Calculated properties

Within optPBE-vdW, Zr2TiGeO8 in #47 (remark: doubtful: the cell and its end members may not have kept one structure) is found to have a mixing enthalpy with respect to Pmmm Zr3GeO8 and Pmmm Ti3GeO8 of 41.51 meV per atom.